First-principles data

r2SCAN run on (001) TlAt surface (space group Fm-3m), slab thickness = 10.5 Å finished: E_vac − E_VBM = 5.3 eV
r2SCAN+SOC run on Ba2Ag2S2Se (space group C2/m), (001) surface, 11.9 Å film finished: E_vac − E_VBM = 4.4 eV
PBEsol run on Y2VAsO8 (space group I-4m2), (100) surface, 3.5 Å film finished: E_vac − E_VBM = 7.1 eV
LDA run on (110) In3As2Sb surface (space group Cmc21), slab thickness = 13.0 Å finished: E_vac − E_VBM = 5.0 eV
HSE06 run on W2SeTe3 (space group P2/m), 2D form, number of layers: 2 finished: E_vac − E_VBM = 4.8 eV
PBEsol run on CdMn2Br6, sheet finished: E_vac − E_VBM = 5.9 eV
HSE06 run on (11-20) BiLuO3 surface (space group R3c), slab thickness = 8.8 Å finished: E_vac − E_VBM = 6.5 eV
HSE06 run on (100) AgRbO2 surface (space group C2/c), slab thickness = 6.5 Å finished: E_vac − E_VBM = 4.1 eV
HISS run on (110) AgRbC2 surface (space group P4/mmm), slab thickness = 12.6 Å finished: E_vac − E_VBM = 6.0 eV
HISS run on ZrBrCl, neutral Zr vacancy in a sheet, 36-atom cell (remark: doubtful) finished: E_vac − E_VBM = 5.2 eV
r2SCAN+SOC run on SrHN (space group I4mm), (110) surface, 7.9 Å film (remark: doubtful: this method may have relaxed the cell to another structure than the given one) finished: E_vac − E_VBM = 2.4 eV
r2SCAN run on (010) HfZn2O4 surface (space group Pbam), slab thickness = 4.8 Å finished: E_vac − E_VBM = 6.1 eV
HSE06 run on ZnIn2SnSb4 (space group I-42m), (100) surface, 16.0 Å film finished: E_vac − E_VBM = 5.2 eV
HISS run on (100) MgCa2Se3 surface (space group Immm), slab thickness = 4.0 Å finished: E_vac − E_VBM = 5.7 eV
r2SCAN run on (110) ZnAg2SiS4 surface (space group Pmn21), slab thickness = 10.0 Å finished: E_vac − E_VBM = 5.8 eV
HSE06 run on (100) AlAgS2 surface (space group Pna21), slab thickness = 6.6 Å finished: E_vac − E_VBM = 6.2 eV
HSEsol run on (100) SnAu2Ba2 surface (space group Immm), slab thickness = 4.8 Å finished: E_vac − E_VBM = 2.7 eV
HSE06 run on CuSnSbSe3 (space group P21/m), (010) surface, 4.0 Å film finished: E_vac − E_VBM = 5.4 eV
PBEsol run on (100) PtSiS surface (space group Pca21), slab thickness = 8.6 Å finished: E_vac − E_VBM = 4.9 eV
HSE06 run on Ga2Al3As3Sb2 (space group Imm2), (100) surface, 8.3 Å film finished: E_vac − E_VBM = 5.2 eV
WC run on Sn3Se3S, neutral Sn antisite on the Se site (SnSe) (2-fold site) in a sheet, 28 atoms per supercell (remark: doubtful) finished: E_vac − E_VBM = 4.5 eV
AM05 run on (010) InAgMg2S4 surface (space group Cm), slab thickness = 10.1 Å finished: E_vac − E_VBM = 5.4 eV
PBEsol run on (010) CdCu2SiSSe3 surface (space group Cm), slab thickness = 11.9 Å finished: E_vac − E_VBM = 5.4 eV
PBEsol run on (10-11) Nd2O2S surface (space group P-3m1), slab thickness = 6.0 Å finished: E_vac − E_VBM = 1.7 eV
PBEsol run on NaMgCuF6 (space group P312), (11-20) surface, 7.7 Å film finished: E_vac − E_VBM = 8.1 eV
r2SCAN run on (001) GaBiO3 surface (space group Pnma), slab thickness = 10.8 Å (remark: doubtful: the cells may differ in a second way, such as a distortion that only some of them made, so their differences needn't come from the stated change) finished: E_vac − E_VBM = 5.0 eV
HSE06 run on (10-10) Sr2RaS3 surface (space group P-3m1), slab thickness = 11.3 Å finished: E_vac − E_VBM = 3.8 eV
HSE06 run on (100) SnBe2GeP4 surface (space group I-4), slab thickness = 13.2 Å (remark: doubtful: the cells may differ in a second way, such as a distortion that only some of them made, so their differences needn't come from the stated change) finished: E_vac − E_VBM = 5.3 eV
HISS run on (11-20) GaRaAs surface (space group P3m1), slab thickness = 13.1 Å finished: E_vac − E_VBM = 3.1 eV
PBEsol run on (010) PbLi2GeS3Se surface (space group Cm), slab thickness = 9.2 Å finished: E_vac − E_VBM = 5.1 eV
r2SCAN run on MoWSSe3 (space group Pm), 2D form, number of layers: 2 (remark: doubtful) finished: E_vac − E_VBM = 5.6 eV
vdW-DF2 run on Mo2Se3Te, 2D form (remark: doubtful) finished: E_vac − E_VBM = 5.8 eV